{"formula": "triclinic C14H12CdN4O2S2", "sg": "No. 2", "xc": "r²SCAN+rVV10", "electrons per atom (filled shells, Cd 4d)": 10, "band centre from the valence band top (filled shells, Cd 4d) [eV]": -6.93, "electrons per atom (filled shells, C 2p)": 2.7, "band centre from the valence band top (filled shells, C 2p) [eV]": -4.97, "electrons per atom (filled shells, O 2p)": 4.5, "band centre from the valence band top (filled shells, O 2p) [eV]": -4.02}
{"formula": "Sc3ZnIn2", "sg": "P4/mmm", "xc": "r2SCAN", "electrons per atom (filled shells, In 5p)": 2.5, "band centre from the Fermi level (filled shells, In 5p) [eV]": -2.58}
{"formula": "monoclinic Cr3Co2KS8", "sg": "No. 12", "xc": "r2SCAN", "electrons per atom (filled shells, S 3p)": 4.6, "band centre from the valence band top (filled shells, S 3p) [eV]": -3.25}
{"formula": "tetragonal InZn4Pt5", "sg": "No. 123", "xc": "r2SCAN", "electrons per atom (filled shells, In 5p)": 2.3, "band centre from the Fermi level (filled shells, In 5p) [eV]": -5.08}
{"formula": "orthorhombic UPbNa2F8", "sg": "No. 47", "xc": "r²SCAN+U", "electrons per atom (filled shells, U 5f)": 2.6, "band centre from the valence band top (filled shells, U 5f) [eV]": -1.08, "electrons per atom (filled shells, F 2p)": 5.6, "band centre from the valence band top (filled shells, F 2p) [eV]": -4.31}
{"formula": "monoclinic Rh5Ni5Cr2", "sg": "No. 12", "xc": "r2SCAN", "electrons per atom (filled shells, Cr 3d)": 4.9, "band centre from the Fermi level (filled shells, Cr 3d) [eV]": -2.49, "electrons per atom (filled shells, Ni 3d)": 8.8, "band centre from the Fermi level (filled shells, Ni 3d) [eV]": -2.11, "electrons per atom (filled shells, Rh 4d)": 8.3, "band centre from the Fermi level (filled shells, Rh 4d) [eV]": -3.16}
{"formula": "Sc2IrPd3Si4", "sg": "P-4m2", "xc": "r2SCAN", "electrons per atom (filled shells, Si 3p)": 3.0, "band centre from the Fermi level (filled shells, Si 3p) [eV]": -4.14}
{"formula": "tetragonal Ga4RhSc5", "sg": "No. 123", "xc": "r2SCAN", "electrons per atom (filled shells, Sc 3d)": 1.9, "band centre from the Fermi level (filled shells, Sc 3d) [eV]": -2.10, "electrons per atom (filled shells, Rh 4d)": 8.4, "band centre from the Fermi level (filled shells, Rh 4d) [eV]": -2.88, "electrons per atom (filled shells, Ga 4s)": 1.2, "band centre from the Fermi level (filled shells, Ga 4s) [eV]": -6.76}